According to HSE, Si₀.₅₈Y₀.₃₇Al₀.₀₅O₁.₂₄N₀.₃₇ glass (remark: a learned potential made the glass) has a calculated band gap Eg including band-tail states of 4.627 eV.
At the HSE level, amorphous Al40Si33Sc27 oxide (remark: a learned potential made the glass) shows a calculated band gap Eg including band-tail states of 5.634 eV.
At the HSE level, SiO₂–Sc₂O₃–Y₂O₃ glass (78.8 mol% SiO₂, 17 mol% Sc₂O₃, 4.2 mol% Y₂O₃) (remark: a learned potential made the glass) shows a calculated band gap Eg including band-tail states of 5.818 eV.
At the HSE level, Al₂O₃–La₂O₃–SiO₂ glass (67.6 mol% Al₂O₃, 22.9 mol% La₂O₃, 9.5 mol% SiO₂) (remark: a learned potential made the glass) shows a calculated band gap Eg including band-tail states of 5.267 eV.
According to r²SCAN, SiO₂–SrO–TiO₂ glass (50 mol% SiO₂, 41 mol% SrO, 9 mol% TiO₂) (remark: a learned potential made the glass) has a calculated band gap Eg including band-tail states of 3.254 eV.
At the HSE level, SiO₂–Y₂O₃–Al₂O₃ glass (75.8 mol% SiO₂, 16.1 mol% Y₂O₃, 8.1 mol% Al₂O₃) (remark: a learned potential made the glass) shows a calculated band gap Eg including band-tail states of 5.951 eV.
According to HSE, Al₂O₃–SiO₂–La₂O₃ glass (60 mol% Al₂O₃, 33.3 mol% SiO₂, 6.7 mol% La₂O₃) (remark: a learned potential made the glass) has a calculated band gap Eg including band-tail states of 5.400 eV.
According to HSE, Al₂O₃–MgO–SiO₂ glass (25.8 mol% Al₂O₃, 46.5 mol% MgO, 27.7 mol% SiO₂) (remark: a learned potential made the glass) has a calculated band gap Eg including band-tail states of 5.171 eV.